Simulation summary

Within r2SCAN+rVV10, the Cu monomer on Al(111) with a quarter of the first-layer atoms replaced by In (remark: the adatom is metastable, as it's lower once it enters or rearranges the surface; the added element's arrangement is assumed) is found to have a distance to the nearest Al atom (at its lowest site) of 2.39 Å, a height above the clean surface's outermost atom (at its lowest site) of 0.42 Å, a Bader charge (at its lowest site) of -1.33 e and a magnitude of its Hirshfeld spin moment (at its lowest site) of 0.00 μB.
The removal of one surface atom as GeH(g) on Ge(100)-(2×1) with each dimer capped by two H, one per atom, plus 1.6 adsorbed O per nm² (surface unit cell of 1.28 nm²) was studied in HSE06//r2SCAN+rVV10 (remark: not checked against measurements; a rebuilt layer, which a real surface needn't reach; an upper bound), where its removal energy (at the easiest site found, with any ligands taken from the surface) equals 4.97 eV.